{"compound": "RbSb3Se5", "space_group": "P21/c", "method": "r2SCAN+rVV10", "energy above hull [meV/atom]": 0.0, "cohesive energy [eV/atom]": 3.06, "density [g/cm³]": 5.19, "formation energy with spin-orbit coupling [eV/atom]": -0.526}
{"compound": "MoPd5Zn4", "space_group": "P4/mmm", "method": "r2SCAN meta-GGA", "formation energy [eV/atom]": -0.45}
{"compound": "Cd3(PO4)2", "space_group": "P21/c", "method": "r2SCAN meta-GGA", "electron mass (at 4° from the normal to the ab plane) [m_e]": 0.44, "electron mass (across that direction) [m_e]": 0.40}
{"compound": "ordered Ba0.5Sr0.5Cu", "space_group": "P-6m2, hexagonal", "method": "r2SCAN+rVV10", "resistivity times mean free path along worst axis [×10⁻¹⁶ Ω m²]": 29.3}
{"compound": "FePd3Pt2", "space_group": "Cmmm, orthorhombic", "method": "r2SCAN meta-GGA", "electrons per atom (filled shells, Fe 3d)": 6.3, "band centre from the Fermi level (filled shells, Fe 3d) [eV]": -4.09, "electrons per atom (filled shells, Pd 4d)": 9.3, "band centre from the Fermi level (filled shells, Pd 4d) [eV]": -3.01, "electrons per atom (filled shells, Pt 5d)": 9.0, "band centre from the Fermi level (filled shells, Pt 5d) [eV]": -3.16}
{"compound": "VPN3", "space_group": "Amm2", "method": "r2SCAN meta-GGA", "volume [Å³/atom]": 12.3}
{"compound": "La7SiBi2N2", "space_group": "I4/mmm", "method": "r2SCAN+rVV10", "field gradient Vzz (Si) [×10²¹ V/m²]": -0.27, "field gradient's asymmetry (Si)": 0.00, "field gradient Vzz (Bi) [×10²¹ V/m²]": -10.4, "field gradient's asymmetry (Bi)": 0.00, "quadrupole coupling size (Bi) [MHz]": 106, "highest NQR line (Bi) [MHz]": 17.7}
{"compound": "Lu2MgCrO6", "space_group": "P-1, triclinic", "method": "r2SCAN+U", "distance to the next valence band of its spin [eV]": 0.09}
{"compound": "LaIr2PdAl4", "space_group": "R-3m, rhombohedral", "method": "r2SCAN meta-GGA", "states at the Fermi level per eV per atom of its element (La 5d)": 0.73, "states at the Fermi level per eV per atom of its element (La 4f)": 0.11, "states at the Fermi level per eV per atom of its element (Ir 5d)": 0.36, "states at the Fermi level per eV per atom of its element (Pd 4d)": 0.14, "states at the Fermi level per eV per atom of its element (Al 3p)": 0.24}
{"compound": "La2Ru2Ge", "space_group": "C2/c", "method": "r2SCAN meta-GGA", "states at the Fermi level per eV per atom of its element (La 5d)": 0.26, "states at the Fermi level per eV per atom of its element (La 4f)": 0.035, "states at the Fermi level per eV per atom of its element (Ru 4d)": 0.41, "states at the Fermi level per eV per atom of its element (Ge 4s)": 0.025, "states at the Fermi level per eV per atom of its element (Ge 4p)": 0.16}
{"compound": "SrCaGe2O6", "space_group": "C2/c, monoclinic", "method": "r2SCAN meta-GGA", "nearest neighbours (Ge–O) [Å]": 1.70, "nearest neighbours (Ca–O) [Å]": 2.27, "nearest neighbours (Sr–O) [Å]": 2.40}
{"compound": "Li2SnSiS4", "space_group": "Cm", "method": "HSE06 hybrid DFT", "calculated least direct gap [eV]": 2.92, "calculated band gap with spin-orbit coupling [eV]": 2.69, "calculated least direct gap with spin-orbit coupling [eV]": 2.75}